Calculated properties

monoclinic hafnium oxide (P2_1/c, no. 14), barium–tantalum defect pair (Ba_Hf–Ta_Hf), charge 0, spin 1/2, about C1 symmetry, nucleus: Hf with 7 O at 2.00 to 2.77 Å, 2.77 Å from the atom with the most spin / HSE (remark: this charge is never the stable one; the isotropic part lacks core polarization) / hafnium-177 hyperfine interaction tensor eigenvalue closest to zero: -14.4 MHz / ¹⁷⁷Hf HFC principal value Aii (second largest in magnitude): -15.3 MHz / largest-magnitude principal value of the ¹⁷⁷Hf hyperfine tensor: -15.5 MHz